Calculated properties

Task: estimate the r²SCAN result for Co2AlSi (space group P4/mmm).
Answer: site moments (Co) 0.75 μB and site moments (Al) -0.03 μB

Q: What does r²SCAN+U give for cesium molybdenum fluoride (Cs₃MoF₇) (space group No. 127)?
A: The site moments (Mo) is 1.09 μB.

Q: What does r²SCAN give for intermetallic FePt₁₂In₃ (space group No. 123)?
A: The site moments (Fe) is 3.62 μB.

Q: What does r²SCAN give for intermetallic W₂Co₃Pt₄ (space group No. 12)?
A: The site moments (W) is -0.20 μB.

Task: estimate the r²SCAN result for intermetallic TiNi₄Rh (space group No. 191).
Answer: site moments (Ti) -0.22 μB, site moments (Ni) 0.46 μB and site moments (Rh) 0.18 μB

Task: estimate the r²SCAN+U result for magnesium chromium oxide (Mg₂Cr₂O₇) (space group No. 12).
Answer: site moments (Cr) 0.90 μB

Task: estimate the r²SCAN+U+rVV10 result for cesium thallium molybdenum bromide (CsTl₂MoBr₆) (space group No. 14).
Answer: site moments (Mo) 2.32 μB

Task: estimate the r²SCAN result for intermetallic VNi₄Pd₃ (space group No. 139).
Answer: site moments (V) -0.67 μB and site moments (Ni) 0.24 μB

Task: estimate the r²SCAN result for YNb2Ni9 (space group R-3m).
Answer: site moments (Y) -0.04 μB and site moments (Nb) 0.29 μB

Task: estimate the r²SCAN+U result for Cu₃Ba₂O₄Cl₂ (space group No. 139).
Answer: site moments (O) 0.08 μB

Q: What does r²SCAN give for intermetallic CoNi₄Rh₂Ir (space group No. 10)?
A: The site moments (Co) is 1.99 μB and the site moments (Ir) is 0.63 μB.

Q: What does r²SCAN give for vanadium chromium arsenide (V₂CrAs₄) (space group No. 12)?
A: The site moments (V) is 0.91 μB and the site moments (Cr) is 2.51 μB.